First-principles data

Na2Li4InSb (R-3m), neutral Na vacancy, 32-atom cell, from the pure elements by AM05 (remark: doubtful: it includes the strain energy of another functional's geometry) → formation energy E_f 0.55 eV
CuAgIn2S4 (P-4m2), neutral In-on-Cu antisite, 32-atom cell, from the pure elements by DFT (LDA) (remark: doubtful: it includes the strain energy of another functional's geometry) → formation energy E_f 1.37 eV
rhombohedral PbCdSeTe (R3m), neutral tellurium-on-cadmium antisite defect (TeCd), 28-atom supercell, referenced to the pure elements by PET-OMat-S (machine-learned potential) → formation energy E_f 1.47 eV
CuAu-I-type Ga2SbAs, neutral gallium vacancy defect (VGa), 32-atom supercell, referenced to the pure elements by PET-OMAD-S (machine-learned potential) → formation energy E_f 2.07 eV
trigonal HfZrS3Se (P3m1), neutral hafnium vacancy defect (VHf) (next to 6 S), 36-atom supercell, referenced to the pure elements by PET-OMAD-S+D3(BJ) (machine-learned potential) → formation energy E_f 7.38 eV
FeSi-type osmium monosilicide (P213), neutral silicon-on-osmium antisite defect (SiOs), Os-rich case, periodic cell with 32 atoms by DFT-PBEsol (remark: doubtful: it includes the strain energy of another functional's geometry) → formation energy E_f 2.89 eV
schafarzikite-type zinc antimonite, neutral oxygen vacancy defect (VO) (next to 1 Sb and 2 Zn), 28-atom supercell, referenced to the pure elements by SevenNet-l3i5 (machine-learned potential) → formation energy E_f 3.85 eV
trigonal lanthanum yttrium oxide (P3m1), neutral lithium interstitial (Li_i), 30-atom supercell, referenced to the pure elements by DFT-PBEsol → formation energy E_f 1.57 eV
trigonal Cd6S3SeTe2 (P3m1), neutral sulfur vacancy defect (VS) (site 3 of 3), 36-atom supercell, referenced to the pure elements by PET-OMat-S (machine-learned potential) → formation energy E_f 2.44 eV
monoclinic Ir2PtNiSi4 (Pm), neutral silicon vacancy defect (VSi) (site 4 of 4), 32-atom supercell, referenced to the pure elements by DFT-PBE → formation energy E_f 2.95 eV
Cs2CdPbF6 (Fm-3m), neutral Cd vacancy, 40-atom cell, from the pure elements by MACE-MPA-0 (machine-learned potential) → formation energy E_f 4.36 eV
rhombohedral magnesium metasilicate (R32), neutral magnesium vacancy defect (VMg), 40-atom supercell, referenced to the pure elements by DFT-r2SCAN (remark: doubtful: it includes the strain energy of another functional's geometry) → formation energy E_f 8.47 eV